{"compound": "Rh₈Pt₃", "space_group": "No. 12", "system": "neutral missing Rh atom (site 1 of 4), 33-atom cell", "method": "HSE06", "near-Fermi-level density of states (DOS, window half-width ≈ 0.4 eV) [states/eV per atom]": 0.978}